Mn5Co3 (space group P4/mmm) by DFT-r2SCAN -> E_form -0.19 eV per atom